Formula, Space group, Theory, Result
AlBiS₂, P2/c, r2SCAN, elastic tensor component C44 40.5 GPa; elastic tensor component C55 25.7 GPa; elastic tensor component C66 6.6 GPa; elastic tensor component C15 44.2 GPa; elastic tensor component C25 -3.4 GPa; elastic tensor component C35 -19.8 GPa
Sr2Y2Cu2O7, Ima2, r2SCAN, volume per atom 14 Å^3/atom
K2AgF4, P21/c, r2SCAN, d_NN(Ag–F) 2.09 Å; d_NN(K–F) 2.61 Å
HfSb, P2₁3, r2SCAN, K_0 117 GPa
C₂₁H₃₀AuF₆Sb, R3, HSE06, calculated band gap 4.7 eV
Ba2CmTaO6, R-3, r2SCAN, electron density-of-states effective mass 2.6 m0; N_C (300 K) 1e+20 cm^-3; ΔE to next CB (same spin) 0.04 eV; m_h* 6.5 m0; hole density-of-states effective mass 7.4 m0; effective density of states in the valence band at 300 K 5.1e+20 cm^-3
Cu₂Mn₂Ca₃As₄, P-3m1, HSE06, calculated minimum direct energy gap 1.53 eV
Rh₂TiSc, P4/mmm, r2SCAN, magnitude of the Ti quadrupole coupling constant 3.19 MHz; position of the highest-frequency peak in the titanium NQR spectrum 0.684 MHz; principal EFG component V_zz at the Rh site 2.63 ×10²¹ V/m²; η_Q(Rh) 0.39
Ta₂MnSe₄, C2/m, r2SCAN, K_0 81 GPa
GdCl4, C2/m, r²SCAN+rVV10, m_h at 3° to [100] 5.0 m0; hole effective mass along [010] 38 m0
IrYSbO, P4/nmm, r2SCAN, intensity reflection coefficient at 450 nm 41 %; intensity reflection coefficient at 550 nm 42 %; intensity reflection coefficient at 633 nm 40 %; intensity reflection coefficient at 650 nm 39 %
AlC₄N₂H₄Br₃, C2/c, r²SCAN+rVV10, average Bader volume per Al atom 4.7 Å3; average Bader volume per C atom 9.6 Å3; average Bader volume per N atom 13.1 Å3; average Bader volume per H atom 5.4 Å3; average Bader volume per Br atom 39.7 Å3
Ga₄CuPd₂Sr, R-3m, r2SCAN, formation energy -0.5 eV atom⁻¹
Ga₄YLa, I-4m2, r2SCAN, average La Bader charge 1.43 e; average Y Bader charge 1.66 e; average Ga Bader charge -0.77 e
GaCo₄CuSe₈, F-43m, r2SCAN, volume per atom 18 Å^3/atom
NbTi₁₅O₃₂, P-4m2, r²SCAN+U, formation energy -3.3 eV atom⁻¹
Mn₃MoV₄, P4/mmm, r2SCAN, "plasma frequency 3.32 eV; Fermi-surface rms average of v_F 3.79 ×10⁵ m/s; electrical resistivity times electron MFP 18.8 ×10⁻¹⁶ Ω m²; ω_p,min 0.60 eV; ħω_p (max) 4.04 eV; ρλ product along the best axis 12.8 ×10⁻¹⁶ Ω m²"
Sr₃Se₂O₆I₂, C2, r2SCAN, calculated minimum direct energy gap 4.59 eV; calculated SOC-corrected band gap 4.31 eV
Hf2GaC, R3m, r2SCAN, calculated SOC-corrected band gap 0.00 eV
Y6CrTe2, P-62m, r²SCAN+rVV10, n(Te 5p) per atom summed over filled states 4.4; centre of gravity of the occupied Te 5p states with respect to the Fermi energy -4.43 eV
RuIrGaSi, F-43m, r2SCAN, average Ru Bader charge -0.49 e; average Ir Bader charge -1.19 e; average Ga Bader charge 0.79 e; average Si Bader charge 0.88 e
TaZnAcO₅, C2/c, r2SCAN, calculated lowest direct bandgap including spin-orbit interaction 3.92 eV
Ag₂Ba, I4₁/amd, r2SCAN, density of states at the Fermi level 0.47 per eV per atom
ZnGa2Te3S, P1, r²SCAN+rVV10, effective mass of electrons 0.23 m0
Sr2SnBiP, P21/m, r²SCAN+rVV10, average Bader volume per Sr atom 21.9 Å3; average Bader volume per Sn atom 37.6 Å3; average Bader volume per Bi atom 48.8 Å3; average Bader volume per P atom 39.3 Å3
Ga₄PtPd₃Ba₂, P-4m2, r2SCAN, principal EFG component V_zz at the Ba site 2.49 ×10²¹ V/m²; η_Q(Ba) 0.67; magnitude of the Ba quadrupole coupling constant 14.2 MHz; position of the highest-frequency peak in the barium NQR spectrum 7.61 MHz
CsTeSe₃, P2₁/c, r²SCAN+rVV10, formation energy -0.6 eV atom⁻¹
ZrSnS2, R-3m, r2SCAN, "plasma frequency 5.09 eV; Fermi-surface rms average of v_F 6.91 ×10⁵ m/s; electrical resistivity times electron MFP 14.2 ×10⁻¹⁶ Ω m²; ω_p,min 3.50 eV; ħω_p (max) 5.72 eV; ρλ product along the best axis 11.7 ×10⁻¹⁶ Ω m²"
AuSr₂As₂, C2/m, r²SCAN+rVV10, shear modulus 30.6 GPa; E 77.4 GPa; Poisson's ratio ν 0.27; calculated density 6.61 g/cm3; bulk modulus under hydrostatic loading 53.7 GPa; elastic anisotropy index Aᵁ 0.73
Ti(SO4)2, R3, r2SCAN, elastic tensor component C11 74.7 GPa; elastic tensor component C12 20.9 GPa; elastic tensor component C13 40.4 GPa; elastic tensor component C33 74.9 GPa; elastic tensor component C44 35.9 GPa; elastic tensor component C14 -7.6 GPa
CdMn2TiO6, R3, r²SCAN+U, formation energy -2.3 eV atom⁻¹
Fe₂La₂S₅, Cmc2₁, r2SCAN, elastic tensor component C44 27.3 GPa; elastic tensor component C55 34.5 GPa; elastic tensor component C66 35.5 GPa